Computed values

Within optB88-vdW//rev-vdW-DF2, the elementary step Ni(CO)4* → Ni(CO)3* + CO* over the Al/Ni termination of NiAl(110) after deposition of 12.8 Al atoms per nm² (slab cell with a surface area of 0.94 nm²) (remark: the same calculation in rev-vdW-DF2 missed its lab check on clean surfaces' barriers; the saddle has no imaginary mode on a rigid slab; the surface itself rearranges) is found to have an energy of the transition state relative to the gas-phase reactant of -0.44 eV. Within rev-vdW-DF2, the reaction SiH4* → SiH3* + H* on Rh(111) precovered with 7.0 Cl per nm² (1.01 nm² cell) (remark: this method missed its lab check on clean surfaces' barriers) is found to have an energy of the transition state relative to the gas-phase reactant of -1.09 eV. Within RPBE//rev-vdW-DF2, the reaction SiH3Cl* → SiH2Cl* + H* on Si-terminated C54-TiSi2(111) precovered with 10.3 Cl per nm² (1.36 nm² cell) (remark: the layer has a lower arrangement that the search missed; the surface itself rearranges; counts from the reactant's rearranged layer; the top may be too high, as its layer is in a higher form than the reactant's; may include a further rebuilding of the surface) is found to have an energy of the transition state relative to the gas-phase reactant of 2.13 eV. Within RPBE//rev-vdW-DF2, the reaction Ru(PhEt)(chd)* → Ru(cyclo[C(CHCH3)CHCHCHCHCH])(chd)* + H* on Ru(0001) precovered with 5.0 H per nm² (1.59 nm² cell, PhEt: ethylbenzene, chd: 1,3-cyclohexadiene) (remark: the search may have missed a lower arrangement of the layer; any barrier to entering the layer is left out) is found to have an energy of the transition state relative to the gas-phase reactant of 0.98 eV. Within rev-vdW-DF2, the loss of one H atom from adsorbed N2H4 to the Mo(110) surface, leaving NH2NH* and H*, at a (CH3)3CN precoverage of 1.7 per nm² (slab cell with a surface area of 1.75 nm²) (remark: this method missed its lab check on clean surfaces' barriers; any barrier to entering the layer is left out) is found to have an energy of the transition state relative to the gas-phase reactant of -1.12 eV. the splitting of surface-bound NH3 into surface-bound NH2 and H on the iridium (111) surface already carrying 1.9 ethylcyclopentadienyl ligands per square nanometer (slab cell with a surface area of 1.61 nm²) was studied in r2SCAN+rVV10//rev-vdW-DF2 (remark: the same calculation in rev-vdW-DF2 missed its lab check on clean surfaces' barriers; any barrier to entering the layer is left out), where its energy of the transition state relative to the gas-phase reactant equals 0.18 eV. Within rev-vdW-DF2, the decomposition of adsorbed Al(CH3CH(CH3)O)(C2H5)2 to adsorbed Al(C2H5)2 and CH3CH(CH3)O on aluminum-terminated Al3Ti(110) (remark: this method missed its lab check; only an estimate, as no saddle converged; a reactant or product has no intact minimum) is found to have an energy of the transition state relative to the gas-phase reactant of -1.35 eV. Within optB88-vdW//rev-vdW-DF2, the reaction HCl* → Cl* + H* on Si-terminated CoSi2(111) precovered with 2.0 Co(Cp) per nm² (1.49 nm² cell) (remark: the same calculation in rev-vdW-DF2 missed its lab check on clean surfaces' barriers; the barrier may be too low, as DFT didn't follow the whole path; any barrier to entering the layer is left out) is found to have an energy of the transition state relative to the gas-phase reactant of -0.61 eV. Within RPBE//rev-vdW-DF2, the elementary step SiHCl3* → SiHCl2* + Cl* on the Si-terminated (011) surface of MnP-type RhSi (axes b < a < c) (remark: the path may rise further; only an estimate, as no saddle converged) is found to have an energy of the transition state relative to the gas-phase reactant of 0.51 eV. the reaction SiI3N(C(CH3)(NCH3))(CH3)* → Me-amd* + SiI3* on Si-terminated NiSi2(111) (Me-amd: N,N'-dimethylacetamidinate) was studied in rev-vdW-DF2 (remark: this method missed its lab check; only an estimate, as no saddle converged), where its energy of the transition state relative to the gas-phase reactant equals -0.66 eV. the reaction Cu(hfac)2* → Cu(hfac)* + hfac* on Al-terminated θ-CuAl2(001) precovered with 2.7 CH3 per nm² (1.83 nm² cell, hfac: hexafluoroacetylacetonate) was studied in optB88-vdW//rev-vdW-DF2 (remark: the same calculation in rev-vdW-DF2 missed its lab check on clean surfaces' barriers; the saddle has no imaginary mode on a rigid slab; the surface itself rearranges), where its energy of the transition state relative to the gas-phase reactant equals -6.53 eV and its energy of the transition state less that on the clean surface, both relative to the gas equals -0.22 eV. the reaction Al(acac)(CH3)2* → Al(acac)(CH3)* + CH3* on Al/Rh-terminated RhAl(110) (acac: acetylacetonate) was studied in RPBE//rev-vdW-DF2 (remark: the saddle has no imaginary mode on a rigid slab; an earlier saddle may be higher), where its energy of the transition state relative to the gas-phase reactant equals 1.07 eV. Within RPBE//rev-vdW-DF2, oxygen transfer to the surface (MoOCl4* → MoCl4* + O*) on tetragonal MoSi2(112) with Si termination and an initial O adatom density of 12.1 nm⁻² (slab cell with a surface area of 1.24 nm²) (remark: the layer has a lower arrangement that the search missed; the barrier may be too high, as the path starts above the reactants' lowest state; the surface itself rearranges; may include a further rebuilding of the surface) is found to have an energy of the transition state relative to the gas-phase reactant of 1.57 eV. Within RPBE//rev-vdW-DF2, the reaction CH2CO* → CH2C* + O* on Cu(111) is found to have an energy of the transition state relative to the gas-phase reactant of 1.86 eV. Within RPBE//rev-vdW-DF2, the SiCl3F* ⟶ SiCl2F* + Cl* dissociation on the mixed Ru/Si-terminated (110) facet of RuSi (CsCl type) (remark: DFT didn't follow the whole path) is found to have an energy of the transition state relative to the gas-phase reactant of 1.39 eV. Within RPBE//rev-vdW-DF2, the reaction SiH2I2* → SiH2I* + I* on Si-terminated PtSi(011) (axes b < a < c) precovered with 6.3 Cl per nm² (1.58 nm² cell) (remark: the barrier may be too high, as the path starts above the reactants' lowest state; the layer rearranges into a higher form than its reference, and a lower one may exist) is found to have an energy of the transition state relative to the gas-phase reactant of 3.04 eV.